First-principles data

Sr₂AlIn [Cm, No. 8]
functional: DFT (r2SCAN)
remark: doubtful: the cell and its end members may not have kept one structure
ΔE_mix vs. R3̄m SrAl and R3̄m SrIn: 15.95 meV atom⁻¹